Formula	Case	Functional	Remark	Oxygen-17 quadrupolar coupling C_Q [MHz]	EFG asymmetry parameter η
amorphous InGaZnO4	O atom (bonded to 2 Ga and 1 Zn at 1.85 to 1.95 Å) (the higher in coupling of 2 such), defect-free, quenched sample 8	r²SCAN	such values missed their lab check; a learned potential made the glass	4.85	0.41